Simulation summary

Ta2Ni8Cu2Zn5Al3 (space group P4mm) by r2SCAN → G-modulus 58 GPa, Young's modulus of elasticity 157 GPa
F3Mg3N (space group Pm-3m) by r2SCAN → G-modulus 92 GPa, Young's modulus of elasticity 220 GPa